At the PBE+D3(BJ) level, Hf2ZrS5Se (space group P3m1) shows an average electron effective mass of 0.62 mₑ.
At the LDA level, Li2SrNb2O7 (space group I4/mmm) (+1.5% uniaxial strain along [001]) shows an average electron effective mass of 0.40 mₑ.
At the MS2 level, ordered RbBr0.75Cl0.25 (space group Pm-3m) shows an average electron effective mass of 0.42 mₑ.
According to PBE, K3SbTe4 (space group R3c) (-1.6% uniaxial strain along [11-20]) has an average electron effective mass of 0.46 mₑ.
At the PBEsol level, Hf2N2O (space group Cm) (+6.75% [010]/[100] shear strain) shows an average electron effective mass of 1.12 mₑ.
According to PBE+D3(BJ), ordered WS0.5Se1.5 (space group Pmn2_1) ((001)-plane biaxial strain: -2.25%) (remark: doubtful) has an average electron effective mass of 0.40 mₑ.
At the PBE level, InGa2Al3N6 (space group Cm) shows an average electron effective mass of 0.21 mₑ.
According to PBEsol, ordered Zr0.25Hf0.75O2 (space group Cm) has an average electron effective mass of 3.28 mₑ.
At the r²SCAN level, barium sulfate (space group Cmcm) shows an average electron effective mass of 0.51 mₑ.
According to r2SCAN+D3(BJ)-ATM, K3TaO8 (space group I-42m) ((001)-plane biaxial strain: -1.5%) has an average electron effective mass of 1.53 mₑ.
According to LDA, TiSn3O8 (space group Immm) has an average electron effective mass of 0.29 mₑ.
At the PBE level, geikielite (MgTiO3) (space group R-3) (+1% biaxial strain in the (0001) plane) shows an average electron effective mass of 3.55 mₑ.
At the LDA level, BeCdHgSe3 (space group P3m1) (remark: doubtful: the gap is so narrow that the bands may be inverted) shows an average electron effective mass of 0.04 mₑ.
At the vdW-DF2 level, hexagonal potassium antimonide (P = 1 GPa) shows an average electron effective mass of 0.10 mₑ.
According to r²SCAN, ordered Mg0.75Zn0.25S (space group C2/m) ((010)-plane biaxial strain: +2.4%) has an average electron effective mass of 0.36 mₑ.
According to LDA (VWN), ordered Hf0.5Zr0.5S2 (space group P-3m1) (-2.4% strain along [1-100], no Poisson relaxation) has an average electron effective mass of 0.45 mₑ.